compound  symmetry  theory  result
Mg6ZnAl  P-6m2, No. 187  r²SCAN  compression modulus 48 GPa
Y2IrGa  P4/mmm, No. 123  r²SCAN  imaginary part of the dielectric constant due to interband transitions at 3 eV 14; imaginary part of the dielectric constant due to interband transitions at 5 eV 8.5
Sr5Ga2As  I4/mcm, No. 140  r²SCAN  minimum Ga–Ga interatomic distance 2.53 Å; shortest Sr–Ga distance 3.29 Å; shortest Sr–As distance 3.46 Å
PdPtAu  P3m1  r²SCAN  n(Pd 4d) per atom summed over filled states 9.3; occupied Pd 4d band center relative to the Fermi level -2.35 eV; n(Pt 5d) per atom summed over filled states 9.0; occupied Pt 5d band center relative to the Fermi level -2.88 eV; n(Au 5d) per atom summed over filled states 9.7; occupied Au 5d band center relative to the Fermi level -4.17 eV
CaCu5In2  Immm  r²SCAN  Ca 3d partial density of states at the Fermi level per eV per Ca atom 0.36; Cu 3d partial density of states at the Fermi level per eV per Cu atom 0.083; In 5s partial density of states at the Fermi level per eV per In atom 0.084; In 5p partial density of states at the Fermi level per eV per In atom 0.50
Sr2RhAu3In4  P-4m2  r²SCAN  shortest Au–In distance 2.69 Å; shortest Rh–In distance 2.69 Å; shortest Sr–Au distance 3.50 Å
Pa2Se4Br  Ima2  HSE  calculated Eg (direct) 1.20 eV
BaCo2Ge2  Fddd, No. 70  r²SCAN  second-order elastic constant C44 31.4 GPa; second-order elastic constant C55 49.3 GPa; second-order elastic constant C66 24.5 GPa
Ag2InGeS4  I-4, No. 82  r²SCAN  imaginary part of the dielectric constant due to interband transitions at 3 eV 4.9; imaginary part of the dielectric constant due to interband transitions at 5 eV 6.8
Ca2CrVO7  Cm, No. 8  r2SCAN+U  Pugh's ductility index (B/G) 2.63; longitudinal wave velocity 6.27 km/s; transverse sound velocity 3.15 km/s; average sound speed v_avg 3.53 km/s; characteristic Debye temperature Θ 430 K; κ_min 1.2 W m-1 K-1
C14H10Ag2N2O9  C2/c, No. 15  r2SCAN+rVV10  formation energy -0.30 eV per atom
Sc3Ni8Ga  R3m  r²SCAN  formation energy -0.45 eV per atom